Simulation summary

formula & system & theory & Ti-N Wiberg bond order (bond to the leaving group) & net atomic charge of the titanium centre from intrinsic atomic orbitals [e] & IAO partial charge of the leaving nitrogen atom [e] & Wiberg bond index of the forming Ti–F bond \\
\hline
TS1 for aqueous HF cleavage of the Ti-N bond in TiF$_3$-NHTi(OH)$_3$, a cluster for the oxidised Ti nitride surface & 3 further explicit waters, etchant at 1 mol/L, a path on which the metal first binds the new group; at this point: Ti-F forms and H transfer & ωB97M-V/SMD//B3LYP-D4 & 0.49 & 1.61 & -0.93 & 0.04 \\